Calculated properties

When Mg on Zn's site in zinc-blende ZnSe in F-43m (neutral) is calculated with hybrid DFT (HSE06), the direction-independent on-site spring constant k of magnesium is 6.7 eV/Å².